LDA gives a neutral Cd-on-Hg antisite in Cs4HgCdTe2 in R-3m (under -2% of biaxial strain in the (0001) plane ({111} on the underlying cubic axes), 32-atom cell) a calculated largest E_g near the Fermi energy of 1.484 eV and a calculated gap between the highest occupied and lowest unoccupied levels of 1.484 eV.
LDA gives Cd substituting for Al (site 2 of 4) in Al4Se3S in P3m1 (under +3% of biaxial strain in the (0001) plane, 1 in 16) a calculated largest E_g near the Fermi energy of 0.821 eV and a calculated gap between the highest occupied and lowest unoccupied levels of 0.000 eV.
PBE gives a neutral N vacancy (next to 1 Al and 2 Ta) in AlTaN2O in Cc (40-atom cell) a calculated largest E_g near the Fermi energy of 1.587 eV and a calculated gap between the highest occupied and lowest unoccupied levels of 0.245 eV.
PBEsol0 gives neutral Bi on the S site (BiS) (next to 3 Bi, 2 In and 1 Sb) in a sheet of Bi₂InS₂SbTe₄ (20-atom cell) (remark: doubtful) a calculated largest E_g near the Fermi energy of 0.415 eV, a total spin magnetic moment of the cell of 0.500 μB and a maximum spin magnetic moment on a single atom of 0.076 μB.
PBE0@PBE predicts that a neutral Se-site vacancy (VSe) (next to 1 Al) in AlLiLu₄Se₈ in F4̄3m (28-atom cell) has a calculated largest E_g near the Fermi energy of 2.060 eV and a calculated gap between the highest occupied and lowest unoccupied levels of 2.060 eV.
WC gives an ultrathin sheet of Bi₂Te₃ a calculated largest E_g near the Fermi energy of 0.950 eV and a calculated gap between the highest occupied and lowest unoccupied levels of 0.950 eV.
HSE06@PBE predicts that BrH₂LiO in Cmcm has a calculated largest E_g near the Fermi energy of 5.807 eV and a calculated gap between the highest occupied and lowest unoccupied levels of 5.807 eV.
LDA gives a La-for-Ba substitution (LaBa) (site 3 of 3) in Ba₄Nb₂O₉ in P6₃/m (1 in 8) a calculated largest E_g near the Fermi energy of 3.436 eV and a calculated gap between the highest occupied and lowest unoccupied levels of 0.000 eV.